{"formula": "bare Ru(0001)", "case": "ordered monolayer of the phosphonic acid C8H19O3P (R-PO(OH)2 → RPO3H* + ½ H2, R = octyl), 4.54 molecules per nm², 2 per cell", "xc": "rev-vdW-DF2", "number of gauche bonds in the tails [per cell]": 0, "mean number of bonds to the surface [per molecule]": 3, "mean bond length from the molecule's O to the surface's Ru [Å]": 2.23}
{"formula": "bare monoclinic HfO2(001)", "case": "Cl atom (bonded to Hf of the surface; accepting an H bond from O) of reacted HCl (split into Cl (on Hf) and H (on O)), coverage 0.95 per nm²", "xc": "r²SCAN ΔSCF on r²SCAN+rVV10 geometries", "remark": "not checked against measurements; the surface is metastable, as it has a lower form; other products may be lower", "core-level Cl 2p3/2 binding-energy shift (relative to Cl bonded to H in gaseous HCl) [eV]": -2.95, "initial-state part of the Cl 2p3/2 shift (relative to Cl bonded to H in gaseous HCl) [eV]": -0.41, "final-state (screening) part of the Cl 2p3/2 shift (relative to Cl bonded to H in gaseous HCl) [eV]": -2.54}
{"formula": "gas-phase dissociation Rh(hfac)(C2H4)2⁺ → Rh(C2H4)2 + hfac⁺ (rearranged)", "case": "hfac: hexafluoroacetylacetonato", "xc": "ωB97M-V//ωB97X-D3(BJ)", "remark": "not checked against measurements", "dissociation energy at 0 K [eV]": 6.19}
{"formula": "InGaZnO4 in a low-density amorphous state at 4.75 g/cm³", "case": "O atom (bonded to 2 In and 2 Zn; 3.95 Å from the defect) at an O vacancy (charge 0; the missing O was bonded to 2 Ga and 1 Zn; nearest metals Ga at 2.1 Å, Ga at 2.4 Å, Zn at 2.6 Å, In at 3.6 Å and In at 3.6 Å)", "xc": "HSE06 on r²SCAN geometries", "remark": "such values missed their lab check; a learned potential made the glass", "quadrupole coupling C_Q of ¹⁷O [MHz]": 2.16}
{"formula": "the aqueous cleavage of the Si-Si bond of Si(OH)3-SiH3 (a cluster model of silicon) by water (helped by F⁻)", "case": "3 further explicit waters, etchant at 1 mol/L, an alternative to the lowest path found, associative path", "xc": "DLPNO-CCSD(T)/CBS//B3LYP-D4 plus ωB97M-V/SMD solvation", "remark": "this method missed its lab check", "Gibbs energy barrier at 25 °C (largest rise from the reactants or any minimum reached first) [kJ/mol]": 83.0}
{"formula": "TiN(100) (clean surface)", "case": "reaction Ru(tmm)(CO)3 → Ru(tmm)(CO)2* + CO* (Ru(tmm)(CO)3 = tricarbonyl(trimethylenemethane)ruthenium) at a full inhibitor layer of butyltrihydroxysilane (bound by Si(nBu)(OH)3 → SiC4H11O3* + ½ H2; 5.6 per nm²), in-plane cell area 1.78 nm²", "xc": "optB88-vdW//r²SCAN+rVV10", "remark": "not checked against measurements; a surface atom is drawn up, over an unknown barrier; from a constrained structure, not a true saddle; its electronic state is in doubt", "activation barrier (from the adsorbed state) [eV]": 10.09}
{"formula": "wurtzite CoO(0001) with 5.7 bridging OH per nm² (a model of cobalt's native oxide)", "case": "reaction C6H6N* + H* → aniline at a full inhibitor layer of aniline (bound by aniline + OH* → C6H6N* + H2O; 3.6 per nm²), 1.40 nm² cell", "xc": "optB88-vdW//r²SCAN+rVV10", "remark": "r2SCAN+rVV10 missed its lab check on layers' densities and losses; this method nearly closes the oxide's gap", "reaction energy (to the adsorbed products) [eV]": 0.37}
{"formula": "Al3Sc", "sg": "Pm-3m, cubic", "case": "ruthenium-on-aluminum substitution (RuAl)", "xc": "PBEsol + defect scattering theory", "remark": "not checked against measurements", "residual resistivity in the dilute limit [μΩ cm per at.%]": 28.5}
{"formula": "antipolar orthorhombic (Pbca) HfO2 with Sr on 3.12% of the cation sites and compensating vacancies on 1.56% of the O sites", "case": "clamped to the polar phase's (111) plane at +2% biaxial strain, in its own lowest orientation, one quasi-random Hf31SrO63 cell", "xc": "DFT (PBEsol)", "remark": "not checked against measurements", "energy relative to the polar Pca21 film [meV per formula unit]": -7.4}
{"formula": "clean Mo(110) surface", "case": "reaction MoOF4 → MoF4* + O* at a full inhibitor layer of aniline (bound by aniline → C6H6N* + ½ H2; 2.6 per nm²), in-plane cell area 1.54 nm²", "xc": "optB88-vdW//r²SCAN+rVV10", "remark": "not checked against measurements; an unconfirmed saddle", "transition-state energy (relative to the separated reactants) [eV]": -0.44, "shift of the transition-state energy by the inhibitor (inhibited less uninhibited surface, each at its best site) [eV]": 3.12}
{"formula": "MoCl5 adsorbed at the bare (100) face of cubic TaN, distorted", "case": "non-dissociative adsorption, θ = 0.65 nm⁻²", "xc": "rev-vdW-DF2", "remark": "the same calculation in r2SCAN+rVV10 missed its lab check; the thin slab distorts; the surface is metastable, as it has a lower form", "adsorption energy (negative if bound) [eV]": -7.15}
{"formula": "an O vacancy near the interface of nitrided SiO2 on the polar faces of 4H-SiC", "case": "5.4 Å into the amorphous SiO2 from interface 2, the C face, (000-1), of 4H-SiC against nitrided SiO2, at a site bonded to 2 Si, Fermi level at the VBM of 4H-SiC, against O2 molecules", "xc": "hybrid DFT (HSE06)", "remark": "one site in one model; a lower state of another sort isn't counted; not converged with the cell's size; not checked against measurements", "formation energy (charge +2) [eV]": 4.34}
{"formula": "gaseous MoEtCl4", "case": "name: tetrachloro(ethyl)molybdenum", "xc": "ωB97X-D3(BJ)", "Hirshfeld charge on the Mo atom [e]": 0.65, "Hirshfeld charge on the ethyl ligand [e]": 0.01, "least positive Hirshfeld charge on one Cl atom [e]": -0.18, "most positive Hirshfeld charge on one Cl atom [e]": -0.13, "Hirshfeld spin population on the Mo atom": 0.81, "Hirshfeld spin population on the ethyl ligand": -0.02}
{"formula": "gaseous AlCl(NEtMe)⁺", "case": "singlet, rearranged, cation of: chloro(ethylmethylamido)aluminium", "xc": "ωB97X-D3(BJ)", "zero-point energy [eV]": 3.075}
{"formula": "H-terminated Si0.5Ge0.5(100)-(2×1) surface with one H per dimer atom", "case": "etch step (*Si)2(*SiH)GeH + HF(g) → (*Si)(*SiH)GeHF + *SiH (HF breaking the Ge-Si back bond), Ge site, starting bonds (Å): H 1.54, Si 2.40, Si 2.41, Si 2.44, cell 1.22 nm²", "xc": "transition-state theory on ωB97M-V//r²SCAN+rVV10 with a CCSD(T) cluster correction", "remark": "r2SCAN+rVV10 missed its lab check on barriers; a lower path may exist; one random arrangement of the alloy", "log10 of the rate of crossing the barrier in s⁻¹ (from the gas at 1 Torr, per free site, 25 °C)": -30.0, "log10 of the rate of crossing the barrier in s⁻¹ (from the gas at 1 Torr, per free site, 250 °C)": -15.7, "log10 of the rate of crossing the barrier in s⁻¹ (from the gas at 1 Torr, per free site, 600 °C)": -8.0, "log10 of the rate constant of crossing the barrier in s⁻¹ (from the adsorbed state, 25 °C)": -23.6}
{"formula": "monoclinic ZrO2(-111), hydroxylated (4.5 bridging OH per nm²)", "case": "reaction O-H* + Ru(tmm)(CO)3 → O-Ru(CO)3(tmm·H)* (Ru(tmm)(CO)3 = tricarbonyl(trimethylenemethane)ruthenium) at a full inhibitor layer of bis(dimethylamino)dimethylsilane (bound by SiMe2(NMe2)2 + H* → SiC4H12N* + C2H7N; 2.3 per nm²), in-plane cell area 1.33 nm²", "xc": "optB88-vdW//r²SCAN+rVV10", "remark": "not checked against measurements; from a constrained structure, not a true saddle; other bonds change too; the reference layer relaxed to a lower form", "transition-state energy (relative to the separated reactants) [eV]": 4.11, "activation barrier (from the adsorbed state) [eV]": 4.61, "shift of the transition-state energy by the inhibitor (inhibited less uninhibited surface, each at its best site) [eV]": 3.98}